Computed values

compound; method; remark; energy relative to the Amm2 structure [meV/atom]
tetragonal BaO₃Ti; HSE06; doubtful: it includes the strain energy of another functional's geometry; 1.66